First-principles data

InCdSbSe(11-20) surface [R3m], 6.7 Å thin film; TASK; VBM depth below vacuum 5.2 eV
HgCsBrI2(0 1 0) surface [P21/m], 10.1 Å thin film; r2SCAN+SOC (remark: doubtful: it includes the strain energy of another functional's geometry); γ_surf 0.1 J/m2
Ho2CN2O2 [P-3m1]; HISS; calculated electronic band gap 5.6 eV
Sn2AgSb [R-3m]; PBEsol; lowest optical phonon frequency at Γ (imaginary shown as negative) 75.65 cm⁻¹
GaNbZr(1 0 0) surface [I4/mmm], 9.6 Å thin film; r²SCAN; average nearest-neighbour interatomic distance 2.738 Å; slab thickness d between the centres of the outermost atoms 7.715 Å; shortest nearest-neighbor distance 2.684 Å
NiCaSb2 [P4/nmm], neutral antimony vacancy (4-fold site), 32-site supercell, all Δμ = 0 relative to the elemental phases; r²SCAN; formation energy E_f 2.8 eV
Cr2NbSe6 [C2/m]; PBEsol+DMFT; largest persistent d-electron local moment in the paramagnet 2.913 μ_B; max. d-shell μ_inst 3.210 μ_B
GeSiO4 [I41md], neutral Si-on-Ge antisite, 48-atom cell; AK13; calculated widest band gap in the vicinity of the Fermi level 4.149 eV; calculated energy separation between the highest filled and lowest empty states 4.149 eV
Au4Pd4Hf(0 0 1) surface [I4/mmm], 3.9 Å thin film; PBEsol (remark: doubtful); electronic DOS in a window of about ±0.2 eV centered on the Fermi energy 0.302 states/eV per atom
KTiPSe5 [C2/m], (110) surface, 13.5 Å film; TASK; VBM depth below vacuum 5.9 eV
UNi4In [F-43m], Ge substituting for In, 1 in 4; PBEsol (remark: doubtful); electron spin polarization in an energy window around E_F 33.03 %; total spin moment m_s of the cell 2.303 μ_B
β-MoB [Cmcm]; PBEsol; formation energy -0.6 eV per atom; vs experimental value: MoB (phase not stated): formation enthalpy -21 kcal/mol, or -0.455 eV/atom (298 K)